Calculated properties

Within r2SCAN meta-GGA, an O atom (bonded to 2 In and 1 Ga at 1.82 to 2.10 Å) in amorphous oxide of In and Ga in the atomic ratio 1:1 (quenched, defect-free, sample ID 6) (remark: such values missed their lab check; a learned potential made the glass) is found to have a ¹⁷O NMR quadrupolar coupling parameter C_Q of 4.95 MHz and a quadrupolar asymmetry parameter ηQ of 0.20.